crystal; system; theory; remark; result
Ge monovacancy in the vicinity of the Si0.75Ge0.25(001)/SiO2 interface with Si0.75Ge0.25 epitaxially strained to Si; z = 7.7 Å into Si0.75Ge0.25, with z = 0 at interface 1, site surrounded by 1 Ge and 3 Si nearest neighbours; DFT-HSE06; "one site in one model; one charge is only metastable; this method missed its lab check"; "vertical charge transition level above the Si0.75Ge0.25 VBM (charge +1 → 0) 0.15 eV; Franck-Condon relaxation energy in charge state 0 after the vertical transition from +1 0.16 eV; vertical charge transition level above the Si0.75Ge0.25 VBM (charge 0 → +1) -0.38 eV; Franck-Condon relaxation energy in charge state +1 after the vertical transition from 0 0.37 eV; offset ΔQ of the potential energy minima in the configuration coordinate diagram, +1/0 7.1 amu^½ Å"
vacant Si site near the interface between a pseudomorphic Si0.75Ge0.25 layer and its Si(001) substrate; 3.4 Å on the Si side of interface 1, site bonded to 4 Si atoms; DFT-HSE06; "one site in one model; one charge is only metastable; a nearby site is lower; a lower state of another sort isn't counted; this method missed its lab check"; "vertical charge transition level above the Si0.75Ge0.25 VBM (charge +1 → 0) 0.10 eV; Franck-Condon relaxation energy in charge state 0 after the vertical transition from +1 0.20 eV; offset ΔQ of the potential energy minima in the configuration coordinate diagram, +1/0 5.9 amu^½ Å"